Computed values

Au3InMg4 (R-3m), (10-10) face, 6.8 Å film | PET-OMat-S (machine-learned potential) (remark: doubtful: the cells may differ in a second way, such as a distortion that only some of them made, so their differences needn't come from the stated change) | specific surface energy: 0.7 J m-2
ordered ScSe0.75S0.25 (Cmmm), chlorine replacing selenium (site 2 of 2), 1 in 12 | PBEsol | ΔE_sub: 0.9 eV
AsB4P3 (P-43m) | MACE-MPA-0 (machine-learned potential) | E_form: -0.3 eV atom⁻¹
KAuSe (Cmcm), (010) surface, 12.2 Å film | LDA | electron affinity: 2.7 eV
CoCu2 (P-6m2), (11-20) face, 6.2 Å film | HSE06 | net spin moment: 0.7 μ_B/atom
Co5Fe3Pd2 (P3m1) | HSE06 | near-Fermi-level density of states (DOS, window half-width ≈ 0.4 eV): 0.387 states/eV per atom | spin polarisation in the vicinity of the Fermi level: -42.07 % | max. atomic spin moment ms: 3.296 μ_B
Cl6InTiTl2 (R-3), platinum replacing titanium, 1 in 4 | MACE-MPA-0 (machine-learned potential) | ΔE_sub: 4.5 eV
double perovskite InO6ReSr2, (010) face, 11.5 Å film | PBEsol (remark: doubtful: two programs disagree under PBEsol) | near-Fermi-level density of states (DOS, window half-width ≈ 0.2 eV): 0.333 states/eV per atom | spin polarisation in the vicinity of the Fermi level: 95.37 %
KNaO2Tl2 (Cm), (010) face, 3.5 Å film | r²SCAN | ionization potential (IP): 3.5 eV
Ga3Zr5 (I4/mcm), (101) face, 11.9 Å film | r²SCAN | near-Fermi-level density of states (DOS, window half-width ≈ 0.2 eV): 1.104 states/eV per atom
AgPPd5 (P4/mmm), platinum replacing silver, 1 in 4 | HSEsol | near-Fermi-level density of states (DOS, window half-width ≈ 0.4 eV): 0.372 states/eV per atom
Cs4O4Ru, (010)-oriented film, about 13 Å thick (on the ordered crystal's own axes) | HSE06 | max. atomic spin moment ms: 1.148 μ_B
AgCu (P4/nmm), (100) surface, 4.3 Å film | r2SCAN+SOC (remark: doubtful: it includes the strain energy of another functional's geometry) | specific surface energy: 1.3 J m-2
Ge4HfSc (Amm2), (010) face, 5.7 Å film | HSE06 (remark: doubtful: the cells may differ in a second way, such as a distortion that only some of them made, so their differences needn't come from the stated change) | near-Fermi-level density of states (DOS, window half-width ≈ 0.2 eV): 0.539 states/eV per atom
HgTl (Pm-3m), (110) face, 13.3 Å film | r2SCAN+SOC | work function φ: 3.8 eV
HgSe3TeZn3 (P3m1), neutral tellurium vacancy, 32-atom cell | r²SCAN | computed max. energy gap near EF: 0.267 eV | computed occupied-unoccupied gap: 0.267 eV
Sc3InAl2N6 (C2/m), neutral N vacancy (next to 3 Al and 3 Sc), 36-atom cell | HSE06 | computed max. energy gap near EF: 1.279 eV | computed occupied-unoccupied gap: 0.000 eV
BiLa3O (R-3m), tungsten replacing bismuth, 1 in 7 | r2SCAN+rVV10 | near-Fermi-level density of states (DOS, window half-width ≈ 0.4 eV): 0.868 states/eV per atom
CaLiSb (Pnma), (001) face, 4.1 Å film | WC | ionization potential (IP): 3.0 eV
YSc2Cu (Cmcm), neutral Sc vacancy, 32-atom cell, from the pure elements | r2SCAN+SOC (remark: doubtful: it includes the strain energy of another functional's geometry) | defect formation energy: 2.0 eV
BrGaS (Pmn2_1), aluminum replacing gallium, 1 in 8 | r2SCAN+D3(BJ) | ΔE_sub: -1.1 eV
B3Fe7 (P6_3mc), neutral iron vacancy (site 1 of 3), 40-atom cell, Fe-rich | PBEsol | defect formation energy: 2.5 eV
Sc6Pb2S (P-3m1) | SCAN | near-Fermi-level density of states (DOS, window half-width ≈ 0.4 eV): 1.086 states/eV per atom
VMo (P4/nmm) | PBEsol | Debye temperature derived from elastic moduli: 441.3 K